| crystal | case | functional | remark | pre-modification mean ICOHP of the back bonds to O that survive, at surface Ti that becomes bonded to 1 added F [eV] | mean ICOHP of the intact Ti–O back bonds after modification, for surface Ti bonded to 1 added F [eV] |
|---|---|---|---|---|---|
| reconstructed hydroxylated tetragonal SrTiO3(001), SrO-terminated, with OH bridging two Sr and lattice OH, after adsorbing 5.0 HF per nm² | cell area 1.21 nm² | r2SCAN+rVV10 | a rebuilt layer, which a real surface needn't reach; from a provisional projection | -4.83 | -4.94 |